Hg6TeSe5 (space group P1, triclinic) / HSE12s / theoretical direct band gap 1.073 eV